DFT (r2SCAN) run on cubic PdCoNi₂ (F-43m) finished: net magnetic moment μ = 0.92 μB per atom
DFT (r2SCAN) run on Li2MgCr3O8 (R-3m) finished: net magnetic moment μ = 0.43 μB per atom
DFT (PBEsol) run on hexagonal CoAg (P-6m2), same cell size and shape as CoCu finished: net magnetic moment μ = 0.75 μB per atom
DFT (LDA) run on orthorhombic CaAlMn₂Bi₄ (Pmm2), same cell size and shape as CaMgMn₂Bi₄ finished: net magnetic moment μ = 0.00 μB per atom
DFT (PBE) run on hexagonal Fe₆GaBi (P-6m2), moments aligned ferromagnetically finished: net magnetic moment μ = 1.65 μB per atom
DFT (PBEsol) run on orthorhombic FeNiB₂ (Imma) finished: net magnetic moment μ = 0.18 μB per atom
DFT (r2SCAN) run on monoclinic Cr₃MnSe₄ (P2/m) finished: net magnetic moment μ = 0.09 μB per atom
PBE+U run on orthorhombic MnNi₂O₃ (Immm) finished: net magnetic moment μ = 0.00 μB per atom
DFT (PBE) run on orthorhombic Fe₂Co₂PdNi₃ (Pmm2), (001) biaxial strain, ε = +2% finished: net magnetic moment μ = 1.41 μB per atom
LDA+U run on beta-manganese(IV) oxide (P4₂/mnm), (001) biaxial strain, ε = -1% finished: net magnetic moment μ = 0.00 μB per atom
DFT (PBEsol) run on CoPd2Ni (Pmm2) finished: net magnetic moment μ = 0.80 μB per atom
DFT (r2SCAN) run on rhombohedral Cs₄Ni₃ZnF₁₂ (R-3m) finished: net magnetic moment μ = 0.30 μB per atom